{"compound": "ring opening of adsorbed cyclo[CCCH(O)CHCHCH] to CHCHCHCCCHO* on Rh(211)", "method": "optB88-vdW//rev-vdW-DF2", "remark": "the same calculation in rev-vdW-DF2 missed its lab check", "barrier height from the adsorbed reactant to the transition state [eV]": 0.85}
{"compound": "monoclinic HfO2", "system": "La_{Hf}, charge 0, spin 1/2, about C1 symmetry, nucleus: Hf with 7 O at 2.03 to 2.22 Å, 3.12 Å from the atom with the most spin", "method": "PBEsol on HSE06 geometries", "spin density integrated over the atom's Voronoi cell [electrons]": -0.003}
{"compound": "pair of neutral F and Fe atoms in vacuum", "system": "different orbitals for different spins, lowest state found", "method": "scalar-relativistic Hartree-Fock", "remark": "unlike r2SCAN's", "net number of unpaired electrons at 0.25 Å": 3, "net number of unpaired electrons at 1.3 Å": 5, "net number of unpaired electrons at 1.4 Å": 5, "net number of unpaired electrons at 1.5 Å": 5}
{"compound": "fluorine substituting for oxygen in amorphous gallium zinc oxide with Ga:Zn = 2:1", "system": "site: O, original coordination: 3 Ga (1.84, 1.86, 1.87 Å), Fermi level: CBM, reference states: ½F2 and ½O2", "method": "HSE06 (relaxed in HSE06)", "remark": "a learned potential made the glass; not checked against measurements; one site in one model", "formation energy at charge +1 [eV]": 0.66}